First-principles data

Q: What does r2SCAN-D4//ωB97X-D3(BJ) give for dissociative electron attachment to gas-phase TiCl₄(PH₃) yielding Cl⁻ and TiCl₃(PH₃) (remark: not checked against measurements)?
A: The thermodynamic threshold energy at 0 K is 0.08 eV.

Q: What does ωB97X-D3(BJ) give for an intermediate of the gas-phase oxygen transfer Co(CO)3 + N2O → CoO(CO)3 + N2 (doublet, with both the old and the new bonds) (remark: spin-contaminated)?
A: The N-O bond length (bond that breaks during the reaction) is 1.37 Å, the bond order (Mayer) of the N–O bond broken on going from reactants to products is 1.06, the Co–O separation for the bond created by the reaction is 1.97 Å and the Co–O Mayer BO (bond made in the reaction) is 0.59.

Task: estimate the r2SCAN+rVV10 result for a surface O atom (bonded to 2 Al, and to Zr of the adsorbate; level with the adsorbate-free surface's top heavy atom; one of 2 alike) beside the adsorbed product of the step O-H* + O-ZrCl3* → (O)2ZrCl2* + HCl (earlier: ZrCl4 binds at O-H and loses Cl as HCl) on hydroxylated α-Al₂O₃ (0001) facet with bridge-bonded OH at a surface concentration of 15.3/nm² (adsorption density 0.73 nm⁻²) (remark: the product may have lower forms).
Answer: smallest bonded O–Al distance 1.84 Å, longest O–Al bond length 1.90 Å and surface–adsorbate O–Zr bond length 1.93 Å

Q: What does r2SCAN give for F segregants at the asymmetric 52.2° Σ75 (3 -4 0)/(2 -11 10) grain boundary in fcc Cu (lowest-energy solute arrangement identified, 2.09 per nm²)?
A: The nearest-neighbor F-Cu distance (shortest) is 2.05 Å, the average Bader charge of the fluorine solutes is -0.77 e and the mean Voronoi cell volume of solute F is 11.7 Å3.

Q: What does scalar-relativistic CCSD(T) give for the Na + Co system (two neutral atoms in free space) (lowest state found, referenced to the free atoms) (remark: not checked against measurements)?
A: The pair interaction energy at an interatomic distance of 1.8 Å is 1.191 eV, the pair interaction energy at an interatomic distance of 2 Å is 0.096 eV and the pair interaction energy at an interatomic distance of 2.2 Å is -0.473 eV.

Task: estimate the r2SCAN + transition-state theory result for oxygen vacancy in amorphous Ga₂O₃ (sample #8, 180 atoms) (remark: a learned potential made the glass; not checked against measurements).
Answer: lg(D / cm² s⁻¹) at 100 °C, Fermi level at EC, with trapping at charge 0 -31.3, lg(D / cm² s⁻¹) at 200 °C, Fermi level at EC, with trapping at charge 0 -24.9, lg(D / cm² s⁻¹) at 300 °C, Fermi level at EC, with trapping at charge 0 -20.8 and lg(D / cm² s⁻¹) at 400 °C, Fermi level at EC, with trapping at charge 0 -17.9

Task: estimate the TASK result for V_O near the Al₂O₃/Al₀.₂₅Ga₀.₇₅N(0001) interface (depth 3.0 Å in a-Al₂O₃ from interface 1 with the Ga face (0001) of Al₀.₂₅Ga₀.₇₅N, site with 4 Al neighbours) (remark: one site in one model; the same calculation in HSE06 missed its lab check).
Answer: energy of the +1/0 transition level relative to the valence-band edge of Al₀.₂₅Ga₀.₇₅N 3.04 eV

Task: estimate the ωB97M-V//r2SCAN+rVV10 result for the reaction Zn* + 2 Cl* + HNMe2(g) → Zn vacancy + ZnCl(NMe2)(g) + HCl(g) at a top Zn atom (originally bonded to 4 Cl) on δ-ZnCl₂ (100) slab (A = 1.82 nm² per surface cell) (remark: r2SCAN+rVV10 missed its lab check on which materials etch).
Answer: overall reaction energy, normalized per atom removed 3.81 eV

Q: What does transition-state theory on rev-vdW-DF2//r2SCAN+rVV10 give for the reaction benzaldehyde → C7H6O* (in which the surface's O-Si bond parts) on amorphous SiO₂ with 4.1×10¹⁴ OH/cm² (lateral cell area 1.45 nm², under 10 Pa of gas) (remark: this method missed its lab check on sticking probabilities; one patch of a glass that a learned potential made; the slab has a lower form)?
A: The Arrhenius activation energy of the reaction from the adsorbed state at 250 °C is 2.01 eV, the log10 k_fwd (k_fwd in s⁻¹, adsorbed reactant) at 250 °C is -6.9, the log10 kr (reverse reaction, kr in s⁻¹) at 250 °C is -5.0 and the log10 of the reaction probability per impingement at T = 250 °C is -14.3.

Task: estimate the PBE0-D3(BJ)//ωB97X-D3(BJ) result for the gas-phase dissociation SiH3(OPh) → SiH3 + OPh (remark: not checked against measurements).
Answer: ΔE_diss(0 K) 3.71 eV

Q: What does r2SCAN give for the Σ3(774)/(558)[1-10] asymmetric tilt boundary of body-centered cubic tantalum (remark: not checked against measurements; may depend on the cell's size)?
A: The W_sep referenced to bulk-cut surfaces after relaxation is 4.52 J/m^2.

Task: estimate the scalar-relativistic LDA result for the S + As system (two neutral atoms in free space) (lowest state found, referenced to the free atoms) (remark: not checked against measurements).
Answer: pair interaction energy at an interatomic distance of 1.1 Å 54.67 eV, pair interaction energy at an interatomic distance of 1.2 Å 33.63 eV, pair interaction energy at an interatomic distance of 1.3 Å 19.22 eV, pair interaction energy at an interatomic distance of 1.4 Å 9.583 eV, pair interaction energy at an interatomic distance of 1.5 Å 3.300 eV and pair interaction energy at an interatomic distance of 1.6 Å -0.672 eV

Task: estimate the ωB97M-V/SMD//B3LYP-D4 result for SiH₃–GeH₃ in an aqueous environment (reactant, before attack at the bond written as a dash).
Answer: Wiberg bond index (WBI) for the Si-Ge bond to the departing group 1.01, partial charge on the central Si from IAO population analysis 0.43 e, IAO charge on the leaving Ge 0.23 e, HOMO eigenvalue -10.049 eV and energy of the lowest unoccupied molecular orbital (which may be diffuse) 1.314 eV

Task: estimate the r2SCAN-D4//ωB97X-D3(BJ) result for the gas-phase dissociative ionization e⁻ + Ru(MeCp)(NH2) → Ru(NH2) + MeCp⁺ + 2 e⁻ (remark: not checked against measurements; a ground state's spin is unsure).
Answer: thermodynamic threshold energy at 0 K 12.24 eV

Task: estimate the r2SCAN result for an O atom (bonded to 3 In; 3.69 Å from the defect) at interstitial H (charge -1; as H on metal; nearest metals Ga at 1.9 Å, In at 2.0 Å, Zn at 2.5 Å, In at 3.0 Å and In at 3.1 Å) in amorphous mixed oxide of indium, gallium and zinc in the atomic proportions 2:1:1 (remark: not checked against measurements; a learned potential made the glass; usually not the lowest form at this charge; without the cell's charged background, about 0.2 eV higher per unit of positive charge; with the core hole its sign may differ).
Answer: initial-state O 1s binding energy relative to the average for oxygen in the defect-free film -0.16 eV and initial-state contribution to the O 1s binding energy shift, referenced to the same atom with no defect present -0.11 eV

Q: What does r2SCAN-D4//ωB97X-D3(BJ) give for the gas-phase dissociative electron attachment e⁻ + Nb(NtBu)F → NbF⁻ + NtBu (remark: not checked against measurements; a ground state's spin is unsure)?
A: The thermodynamic threshold energy at 0 K is 4.55 eV.

Q: What does CCSD(T)//ωB97X-D3(BJ) give for the process BeO(g) + e⁻ → Be⁺(g) + O(g) + 2e⁻ (remark: not checked against measurements)?
A: The thermodynamic threshold energy at 0 K is 13.73 eV.

Task: estimate the DD-PBE0 on HSE06 geometries result for the V_Sn–F_O center in rutile SnO₂ (P4₂/mnm) (charge -2, spin 1/2, about C1 symmetry, nucleus: F with 2 Sn at 2.05 to 2.07 Å, part of the defect, 4.54 Å from the atom with the most spin).
Answer: ¹⁹F isotropic hfc constant -0.10 MHz, anisotropic ¹⁹F hyperfine constant b (A∥ = a + 2b) 0.79 MHz and site spin magnetisation (Voronoi-cell integration) 0.000 electrons

Task: estimate the r2SCAN result for phosphorus at the coincidence-lattice interface of rhodium (111) with the nitrogen-terminated (0001) face of WC-type TaN (interfacial solute density of one atom per 1.00 nm², 16:13 surface cells in coincidence at 13.9°, TaN side strained by 1.5% and 1.5%) (remark: not checked against measurements; an idealized interface, with no sites tried inside the TaN; the host has moments that may be an artifact; the fracture surfaces are metastable).
Answer: surface segregation energy E_seg^surf relative to substitution in bulk Rh, solute on the Rh fracture surface (negative if bound) -1.89 eV

Q: What does HSE06 (relaxed in HSE06) give for the F dopant at the O site of amorphous In-Zn-O with cation ratio In:Zn = 5:1 (O site, original bond lengths 1.93 Å (Zn), 2.10 Å (In), 2.14 Å (In)) (remark: a learned potential made the glass; not checked against measurements; one site in one model; the ion has left its site, so it's more like an interstitial near a neutral vacancy; includes a lasting rearrangement of the glass)?
A: The charge-state transition level (1+/1-) under the CBM is -1.23 eV.

Q: What does r2SCAN give for Nb₃B₃C (Cmcm) (after r2SCAN structural relaxation, unit cell with c < a < b)?
A: The G/A (ballistic) across (001) is 0.514 ×10¹⁵ S/m², the G/A (ballistic) across (100) is 0.546 ×10¹⁵ S/m², the G/A (ballistic) across (010) is 0.217 ×10¹⁵ S/m², the G/A (ballistic) across (110) is 0.543 ×10¹⁵ S/m², the G/A (ballistic) across (101) is 0.511 ×10¹⁵ S/m² and the G/A (ballistic) across (011) is 0.512 ×10¹⁵ S/m².

Task: estimate the LAK result for OsSi (Pm-3m) (remark: not checked against measurements).
Answer: G/A (ballistic) across (001) 0.430 ×10¹⁵ S/m², G/A (ballistic) across (110) 0.454 ×10¹⁵ S/m², G/A (ballistic) across (111) 0.466 ×10¹⁵ S/m² and orientation-averaged ballistic conductance per unit area 0.452 ×10¹⁵ S/m²

Task: estimate the r2SCAN+rVV10//rev-vdW-DF2 result for Rh(C2H4)2Cp adsorbed on Rh(111) precovered with 10.2 O per nm² (lateral cell area: 1.57 nm²) (remark: the same calculation in rev-vdW-DF2 missed its lab check on clean surfaces; the slab's lower magnetic state isn't used).
Answer: formation energy (against Rh(C2H4)2Cp(g)) -1.40 eV

Q: What does r2SCAN-D4//ωB97X-D3(BJ) give for gaseous Ni(dmamp) (name: (1-dimethylamino-2-methyl-2-propoxo)nickel) (remark: not checked against measurements)?
A: The vertical IP is 6.28 eV, the adiabatic ionization potential is 6.09 eV and the electron affinity (vertical) is 0.36 eV.

Q: What does harmonic transition-state theory on RPBE//rev-vdW-DF2 give for the SiH₃SiH₂* → SiH₃* + SiH₂* reaction on nickel-terminated δ-Ni₂Si(100) (axes b < a < c) (remark: the barrier may be too low, as DFT didn't follow the whole path)?
A: The log10 of the reverse rate coefficient in s⁻¹ per surface site at 300 °C, for unit coverages of the reacting species is 7.5.

Task: estimate the ωB97M-V/SMD//B3LYP-D4 result for the aqueous oxidation of the Si-H bond of Si(SiH3)3-H (a cluster model of silicon) by H2O2 with F⁻ (3 further explicit waters, etchant at 1 mol/L, its parts already together, an alternative to the lowest path found, multistep oxidation) (remark: this method missed its lab check).
Answer: Gibbs free energy of activation ΔG‡ at 25 °C for the greatest climb from the reactants or any previously reached minimum 135.2 kJ mol⁻¹

Q: What does RPBE//rev-vdW-DF2 give for SiF₄/Mo(110) (remark: the same calculation in rev-vdW-DF2 missed its lab check)?
A: The adsorption energy E_ads (negative = bound) is 0.13 eV and the formation energy referenced to gas-phase HF, SiH₄ and H₂ is -4.51 eV.

Q: What does RPBE//rev-vdW-DF2 give for the reaction of adsorbed Al(CH₃) with adsorbed H to form adsorbed Al and adsorbed CH₄ on Co(0001) (remark: this method puts whole depositions too far uphill)?
A: The reaction energy relative to isolated adsorbed species, without coadsorbate interactions is 0.74 eV.

Q: What does ωB97M-V//ωB97X-D3(BJ) give for gaseous HfH(NMe2) (name: (dimethylamido)hydridohafnium) (remark: the spin-orbit correction may lower a closed shell slightly too much)?
A: The ΔE(singlet → triplet) excluding zero-point energy is 0.58 eV.

Task: estimate the PBEsol result for the W adatom on bcc W(321) (ideal cut) (remark: the same calculation in r2SCAN missed its lab check; a lower path may exist).
Answer: hopping barrier across [-111] 2.29 eV and diffusion activation energy (formation + migration) across [-111] 3.09 eV

Q: What does r2SCAN give for V_Si in LuSi (Cmcm) (remark: not checked against measurements)?
A: The migration volume along c is -0.7 Å3, the Vineyard attempt frequency along c is 28 THz and the modulus of the saddle-point imaginary phonon frequency for c-axis migration is 4.4 THz.

Task: estimate the harmonic transition-state theory on r2SCAN+rVV10//rev-vdW-DF2 result for the reaction Ru(C6H6)(chd)* → Ru(C6H6)* + chd* on Ru(0001) precovered with 7.5 NH per nm² (1.59 nm² cell, chd: 1,3-cyclohexadiene) (remark: the same calculation in rev-vdW-DF2 missed its lab check on clean surfaces' barriers; DFT didn't follow the whole path; may be too fast, as any rise to the separated fragments isn't counted).
Answer: log10 of the forward rate coefficient in s⁻¹ at 200 °C -10.2, log10 of the forward rate coefficient in s⁻¹ at 300 °C -6.1, log10 of the forward rate coefficient in s⁻¹ at 400 °C -3.2 and log₁₀ of the reaction probability per gas-surface collision at 300 °C, without blocking by the layer -14.5